DFT results

formula & system & method & remark & ΔγGB (specific resistance change from the clean GB) [fΩ m²] & areal resistance [fΩ m²] & electron reflection coefficient R (mean) [%] & Landauer conductance per unit area [×10¹⁵ S/m²] \\
\hline
Ni at the Σ5 (210)[001] symmetric tilt grain boundary in fcc Cu & taking the place of copper atoms, 7.0 solute atoms per square nanometre & PBEsol + Landauer transport & the same calculation in r2SCAN missed its lab check on pure metals' clean boundaries; the solute hardly binds there; the solute's site lies off the boundary plane & 0.109 & 0.249 & 22.4 & 0.9000 \\
Σ3 (111)[1-10] symmetric tilt grain boundary of CsCl-structured RuAl with substitutional P on Ru sites & solute coverage 6.49 atoms/nm² & PBEsol + Landauer transport & the same calculation in r2SCAN missed its lab check on pure metals' clean boundaries; the functionals differ widely on the added resistance; may not be converged & -0.040 & 1.46 & 67.0 & 0.4580 \\
H_i at the Σ5 (310)[001] STGB in NiAl (CsCl type) & solute coverage 3.86 atoms/nm² & PBEsol + Landauer transport & the same calculation in r2SCAN missed its lab check on pure metals' clean boundaries & 0.098 & 0.653 & 39.7 & 0.6071 \\
Sn guest atoms at the symmetric (10-12)[1-210] tilt boundary of hcp Ru & taking the place of ruthenium atoms, 1.46 solute atoms per square nanometre & r2SCAN + Landauer transport & this method missed its lab check on pure metals' clean boundaries; may not be converged & 0.062 & 0.606 & 51.4 & 0.8473 \\
Cu at the Σ3 (112)[1-10] symmetric tilt grain boundary (coherent twin) in bcc Mo & substituting for Mo, 8.22 solute atoms per nm² & LAK + Landauer transport & the same calculation in r2SCAN missed its lab check on pure metals' clean boundaries; may not be converged & 0.217 & 0.893 & 50.7 & 0.5681 \\
Co solutes at the symmetric Σ11 (113)[1-10] tilt boundary in fcc Rh & taking the place of rhodium atoms, 2.78 solute atoms per square nanometre & PBEsol + Landauer transport & the same calculation in r2SCAN missed its lab check on pure metals' clean boundaries; what a magnetic solute adds depends strongly on the functional; may not be converged & 0.050 & 0.252 & 37.1 & 1.475 \\